First-principles data

Compound  Case  Method  Remark  Result
oxygen vacancy (V_O) in amorphous indium zinc oxide with In:Zn = 1:3  mean over samples  HISS + transition-state theory with r²SCAN prefactors  a learned potential made the glass; not checked against measurements  log₁₀(D / cm² s⁻¹) in charge state +2 at 100 °C -22.1; log₁₀(D / cm² s⁻¹) in charge state +2 at 200 °C -17.6; log₁₀(D / cm² s⁻¹) in charge state +2 at 300 °C -14.7; log₁₀(D / cm² s⁻¹) in charge state +2 at 400 °C -12.7
interstitial H in amorphous In-Ti oxide (In:Ti = 5:1)  155-atom sample no. 1  HSE06 (relaxed in HSE06) + transition-state theory with r²SCAN prefactors  a learned potential made the glass; the activation energy is too high, to judge by measurements on In-Ga-Zn oxides; the highest saddle's energy is only estimated  log₁₀(D / cm² s⁻¹) in charge state +1 at 100 °C -18.6; log₁₀(D / cm² s⁻¹) in charge state +1 at 200 °C -14.9; log₁₀(D / cm² s⁻¹) in charge state +1 at 300 °C -12.4; log₁₀(D / cm² s⁻¹) in charge state +1 at 400 °C -10.7
interstitial H in non-crystalline InGaZnO4  sample #1, 168 atoms  HISS + transition-state theory with r²SCAN prefactors  a learned potential made the glass; the activation energy is too high, to judge by measurements  log₁₀(D / cm² s⁻¹) in charge state +1 at 100 °C -20.6; log₁₀(D / cm² s⁻¹) in charge state +1 at 200 °C -16.2; log₁₀(D / cm² s⁻¹) in charge state +1 at 300 °C -13.3; log₁₀(D / cm² s⁻¹) in charge state +1 at 400 °C -11.3
H interstitial in an amorphous Sn-Zn mixed oxide (Sn:Zn = 1:1 by moles of metal)  sample #4, 155 atoms  HSE06 + transition-state theory with r²SCAN prefactors  a learned potential made the glass; the activation energy is too high, to judge by measurements on In-Ga-Zn oxides  common logarithm of the defect's effective diffusion coefficient in cm² s⁻¹, 200 °C, EF = EC, trapping at charge -1 included -14.5